Formula & System & Theory & Remark & Bader charge on the Co atom [e] & Spin moment of the whole cell (N↑ − N↓) [Bohr magnetons] \\
\hline
interstitially incorporated Co in amorphous Al3O3N & charge 0, mean over cells' lowest sites & DFT (r2SCAN) & a learned potential made the glass & -0.07 & 1 \\